crystal & case & method & remark & result \\
\hline
thermal ALD of Mo on Mo(110) from Mo(acac)3, then N2H4 & doses: 10 Pa for 2 s then 100 Pa for 10 s, with 5 s purges, acac: acetylacetonate & a mean-field microkinetic model on RPBE//rev-vdW-DF2 (worse than guessing on published processes) & this model missed its lab check; the precursor already loosens a ligand as it lands; the model has no sink for the precursor's carbon, so any that stays limits growth; saturation is unsure, as dense layers rebuild the surface; no growth of Mo, with solid C favoured; that may be false, as this functional puts deposition too far uphill & net Mo GPC at 200 °C 0.00 atoms/nm² \\
thermal ALD of MoSi2 on Mo/Si-terminated tetragonal MoSi2(110) from MoF6, then SiCl4, then H2 & doses: 10 Pa for 2 s then 100 Pa for 10 s then 100 Pa for 10 s, with 5 s purges & a mean-field microkinetic model on RPBE//rev-vdW-DF2 (worse than guessing on published processes) & this model missed its lab check; saturation is unsure, as dense layers rebuild the surface; etching; that may be false, as this functional puts deposition too far uphill; the amount may depend on the film's assumed reach; etching may be this functional's error & net Mo GPC at 400 °C -2.6 atoms/nm²; net Si GPC at 400 °C -5.2 atoms/nm² \\